Calculated properties

At the GAM level, Ir substituting for Ni in 2H-barium nickel trioxide (P6₃/mmc) (1 out of 6) shows a cell spin magnetic moment of 1 μB and a maximum local spin moment of 0.779 μB.
According to r²SCAN+D4, In substituting for Zn in Ag2ZnSiS4 (Pc) (1 in 4) has a cell spin magnetic moment of 1 μB and a maximum local spin moment of 0.225 μB.
According to r²SCANh, Ir substituting for Nb in ferroelectric lithium metaniobate (1 out of 8) has a cell spin magnetic moment of 2 μB and a maximum local spin moment of 1.167 μB.
According to HISS, a neutral vacancy on the O sublattice (site 2 of 3) in KLaFe₂O₆ (P4/mmm) (supercell of 40 atoms) has a cell spin magnetic moment of 34 μB and a maximum local spin moment of 3.954 μB.
According to DFT-PBEsol, Cu substituting for Ca in brownmillerite-type C2A (1 out of 8) has a cell spin magnetic moment of 1 μB and a maximum local spin moment of 0.576 μB.
At the DFT-r2SCAN level, K substituting for Rb in RbMgCrF6 (P312) (16.7% K) shows a cell spin magnetic moment of 18 μB and a maximum local spin moment of 2.553 μB.
At the DFT (LDA) level, the neutral P self-interstitial in K₂P₃ (Fmmm) (supercell of 30 atoms) (remark: doubtful) shows a cell spin magnetic moment of 0.102 μB and a maximum local spin moment of 0.026 μB.
At the DFT-r2SCAN level, Nb substituting for Si in β-cristobalite silicon(IV) oxide (I-42d) (1 out of 16) shows a cell spin magnetic moment of 1 μB.
At the r²SCAN+D3(BJ)-ATM level, V substituting for Ti in TiGeSe6 (P-1) (1 in 4) shows a cell spin magnetic moment of 1 μB and a maximum local spin moment of 1.217 μB.
According to DFT-r2SCAN, Cl substituting for O (2-fold site) in K3YV2O8 (P-3m1) (4.17% Cl) has a cell spin magnetic moment of 0.999 μB and a maximum local spin moment of 0.884 μB.
According to DFT-HSE06, a neutral F vacancy (site 1 of 2) in post-perovskite NaZnF3 (Cmcm) (30-atom cell) (remark: doubtful) has a cell spin magnetic moment of 1 μB.
According to DFT-PBEsol, As substituting for Sn in a sheet of Ac2SnAt2 (1 in 7) (remark: doubtful: the k-mesh, or the interpolation on it, may be too coarse) has a cell spin magnetic moment of 0.412 μB and a maximum local spin moment of 0.011 μB.
At the r²SCAN+rVV10 level, a neutral interstitial Li atom in TlGeVCl₆ (P312) (supercell of 27 atoms) shows a cell spin magnetic moment of 7 μB and a maximum local spin moment of 2.149 μB.
At the AM05 level, Cd substituting for In (site 3 of 3) in ordered In₀.₅Al₀.₅P₀.₅Sb₀.₅ (Pmm2) (1 out of 6) (remark: doubtful) shows a cell spin magnetic moment of 0.019 μB and a maximum local spin moment of 0.002 μB.
At the mBEEF level, Ni substituting for Sb (next to 3 Se and 3 Te) in Sb₂Se₂Te (R3m) (1 out of 14) (remark: doubtful: the moment doesn't fit the electron count, so bands are partly filled on this k-mesh) shows a cell spin magnetic moment of 1.25 μB and a maximum local spin moment of 1.227 μB.
According to DFT-PBEsol, Ir substituting for Ta in cubic double perovskite strontium aluminum tantalate (1 out of 4) has a cell spin magnetic moment of 1.999 μB and a maximum local spin moment of 1.037 μB.